bixbyite In2O3 (Ia-3), Ga on In's site next to Ga on In's site, charge +1, spin 1/2, on the In site with 6 O at a mean 2.18 Å and the In site with 6 O at a mean 2.19 Å, about C1 symmetry, nucleus: In with 6 O at 2.13 to 2.21 Å, 2.19 Å from the atom with the most spin
functional: HSE
quadrupole coupling eQVzz/h of ¹¹⁵In: -93.9 MHz
field-gradient asymmetry η: 0.25
net spin on the atom (in its Voronoi cell): -0.009 electrons
net s spin on the atom (in its PAW sphere): -0.005 electrons
net p spin on the atom (in its PAW sphere): -0.007 electrons
net d spin on the atom (in its PAW sphere): -0.001 electrons